amorphous InGaZnO<sub>4</sub> (a-InGaZnO<sub>4</sub>), Zn atom (neighbours O at 1.92, 1.99, 2.01 and 2.01 Å; H at 1.76 Å; nearest metal Zn at 2.79 Å; 1.76 Å from the defect) at interstitial H (charge 0; as H on metal; nearest metals Zn at 1.7 Å, Zn at 1.8 Å, In at 2.4 Å, Zn at 2.5 Å and In at 3.2 Å)
functional: LAK on r2SCAN geometries
remark: a learned potential made the glass; this form is never the stable one in HSE06
s-orbital spin population in the atom's PAW sphere: -0.010 electrons
p-orbital spin population in the atom's PAW sphere: -0.005 electrons
atomic d spin population ρ<sub>d</sub> within the PAW radius: 0.073 electrons